Within PBE, CoCu (space group P-6m2) is found to have a D(E) averaged from about 0.2 eV below to about 0.2 eV above E_F of 0.981 states/eV per atom, an avg. Fermi velocity v_F of 3.279 10⁵ m/s, a near-E_F spin polarization of -65.77 % and a highest spin magnetic moment among all atomic sites of 1.608 μB.
Within r2SCAN, the (010) facet of NbWMo (space group Fmm2, #42) (11.3-Å-thick slab) is found to have a D(E) averaged from about 0.2 eV below to about 0.2 eV above E_F of 0.696 states/eV per atom.
Cu₂NiSn (space group Pmn2₁, #31) was studied in PBE, where its D(E) averaged from about 0.2 eV below to about 0.2 eV above E_F equals 0.440 states/eV per atom.
The (10-10) surface of hcp Cu (space group P63/mmc) (8.7 Å film) was studied in PBEsol, where its D(E) averaged from about 0.2 eV below to about 0.2 eV above E_F equals 0.371 states/eV per atom.
The (100) surface of Co2ZrSi2 (space group I4/mmm) (9.3 Å film) was studied in PBEsol, where its D(E) averaged from about 0.2 eV below to about 0.2 eV above E_F equals 0.920 states/eV per atom.
The (110) facet of fcc Al (5.7-Å-thick slab) was studied in r2SCAN (remark: doubtful), where its D(E) averaged from about 0.2 eV below to about 0.2 eV above E_F equals 0.421 states/eV per atom.
Within revPBE, the (110) facet of CsCl-type VMn (8.0-Å-thick slab) (remark: doubtful) is found to have a D(E) averaged from about 0.2 eV below to about 0.2 eV above E_F of 1.020 states/eV per atom.
Within PBE, the (110) facet of L10 CoPt (9.5-Å-thick slab) is found to have a D(E) averaged from about 0.2 eV below to about 0.2 eV above E_F of 1.409 states/eV per atom, a near-E_F spin polarization of -69.39 % and a highest spin magnetic moment among all atomic sites of 2.074 μB.
A thin film exposing the (001) face of CaGe (≈8 Å thick, Ca → La substitution at the outermost Ca sites) was studied in PBEsol+U, where its D(E) averaged from about 0.2 eV below to about 0.2 eV above E_F equals 0.452 states/eV per atom.
Within PW91, the (112̄0) facet of WSiC₂ (space group P6₃mc, #186) (7.7-Å-thick slab) is found to have a D(E) averaged from about 0.2 eV below to about 0.2 eV above E_F of 0.297 states/eV per atom.
Within AM05, a thin film exposing the (010) face of TaWMo (ca. 14 Å thick, in the ordered crystal's own setting, outermost Mo sites occupied by Ru) is found to have a D(E) averaged from about 0.2 eV below to about 0.2 eV above E_F of 0.648 states/eV per atom.
The (110) facet of Fe₃Co₂Ni (space group P4/mmm, #123) (8.1-Å-thick slab) was studied in PBE, where its D(E) averaged from about 0.2 eV below to about 0.2 eV above E_F equals 0.727 states/eV per atom and its highest spin magnetic moment among all atomic sites equals 2.943 μB.
Within PBEsol, the (110) facet of ZrTiN₂ (space group P4/mmm, #123) (8.9-Å-thick slab) is found to have a D(E) averaged from about 0.2 eV below to about 0.2 eV above E_F of 0.477 states/eV per atom.
The (11-20) surface of L11 NiCu (space group R-3m) (8.6 Å film) was studied in PBEsol, where its D(E) averaged from about 0.2 eV below to about 0.2 eV above E_F equals 1.102 states/eV per atom and its highest spin magnetic moment among all atomic sites equals 0.374 μB.
Within PBEsol, the (11-20) surface of SrAgCuSi (space group R3m) (8.4 Å film) is found to have a D(E) averaged from about 0.2 eV below to about 0.2 eV above E_F of 0.315 states/eV per atom.
Within PBEsol, the (100) facet of HfNiSi₂ (space group Pmn2₁, #31) (7.7-Å-thick slab) is found to have a D(E) averaged from about 0.2 eV below to about 0.2 eV above E_F of 0.404 states/eV per atom.
Within PBE, Ta₂VC₃ (space group P3̄m1, #164) is found to have a D(E) averaged from about 0.2 eV below to about 0.2 eV above E_F of 0.406 states/eV per atom, a G_H of 204.6 GPa, an isotropic Young's modulus in the Voigt–Reuss–Hill (VRH) scheme of 502.9 GPa, an elastic stiffness coefficient c11 of 572.9 GPa, an elastic stiffness coefficient c12 of 157.4 GPa and an elastic stiffness coefficient c13 of 199.1 GPa.
Within LDA, the (100) surface of Ag2CuSn (space group Pmn21) (4.6 Å film) is found to have a D(E) averaged from about 0.2 eV below to about 0.2 eV above E_F of 0.503 states/eV per atom.
Within r2SCAN, the (11-20) surface of FeCo2 (space group P-6m2) (6.1 Å film) is found to have a D(E) averaged from about 0.2 eV below to about 0.2 eV above E_F of 0.744 states/eV per atom, a near-E_F spin polarization of -65.77 % and a highest spin magnetic moment among all atomic sites of 3.067 μB.
Within LDA (VWN), a (010) film of VNi2 (about 7 Å thick, with Cr for the outermost V) is found to have a D(E) averaged from about 0.2 eV below to about 0.2 eV above E_F of 1.401 states/eV per atom, a near-E_F spin polarization of 3.56 % and a highest spin magnetic moment among all atomic sites of 2.188 μB.
Within WC, the (100) facet of Ti₂SiGe (space group C2/m, #12) (8.7-Å-thick slab) is found to have a D(E) averaged from about 0.2 eV below to about 0.2 eV above E_F of 0.734 states/eV per atom.
Within PBEsol, the (010) facet of TiCoSi (space group Pnma, #62) (3.7-Å-thick slab) is found to have a D(E) averaged from about 0.2 eV below to about 0.2 eV above E_F of 0.862 states/eV per atom.
Within PBE, the (101̄0) facet of ZrN (space group P6₃/mmc, #194) (8.3-Å-thick slab) is found to have a D(E) averaged from about 0.2 eV below to about 0.2 eV above E_F of 0.386 states/eV per atom.
Within PBE+SOC, Pd (space group Fm-3m) is found to have a D(E) averaged from about 0.2 eV below to about 0.2 eV above E_F of 2.174 states/eV per atom and an avg. Fermi velocity v_F of 2.732 10⁵ m/s.
An isolated sheet of NbWS₄ (space group Pmma, #51) (2L) was studied in r2SCAN+rVV10, where its D(E) averaged from about 0.2 eV below to about 0.2 eV above E_F equals 0.413 states/eV per atom.
Within LDA, Sn2GeSi (space group R3m) is found to have a D(E) averaged from about 0.2 eV below to about 0.2 eV above E_F of 0.181 states/eV per atom and an avg. Fermi velocity v_F of 4.773 10⁵ m/s.
ZnIn₂ (space group I4/mcm, #140) was studied in r2SCAN, where its D(E) averaged from about 0.2 eV below to about 0.2 eV above E_F equals 0.366 states/eV per atom.
Within r2SCAN, an isolated sheet of Hf₂TaS₅Se (space group Cm, #8) (2L) is found to have a D(E) averaged from about 0.2 eV below to about 0.2 eV above E_F of 0.287 states/eV per atom.
The (110) facet of WGeSi (space group I4mm, #107) (4.6-Å-thick slab) was studied in PBEsol, where its D(E) averaged from about 0.2 eV below to about 0.2 eV above E_F equals 0.899 states/eV per atom.
Within PBE, the (010) facet of Ti₂CrN₃ (space group Immm, #71) (8.4-Å-thick slab) is found to have a D(E) averaged from about 0.2 eV below to about 0.2 eV above E_F of 0.359 states/eV per atom, a near-E_F spin polarization of -23.75 % and a highest spin magnetic moment among all atomic sites of 2.439 μB.
Within PBE, the (112̄0) facet of AlTaCSi (space group R3m, #160) (7.6-Å-thick slab) is found to have a D(E) averaged from about 0.2 eV below to about 0.2 eV above E_F of 0.214 states/eV per atom.
A thin film exposing the (0001) face of In (≈14 Å thick, In → Cu substitution at the outermost In sites) was studied in PBE (remark: doubtful), where its D(E) averaged from about 0.2 eV below to about 0.2 eV above E_F equals 0.382 states/eV per atom.